{"compound": "TaSi2C3", "space_group": "P3m1", "method": "DFT-PBEsol", "lattice constant a [Å]": 3.157, "lattice constant c [Å]": 8.045}
{"compound": "ordered HgSe0.2Te0.8", "space_group": "Cm", "system": "(010)-oriented surface, t_film = 6.8 Å", "method": "DFT-PBEsol", "ionization energy [eV]": 4.96}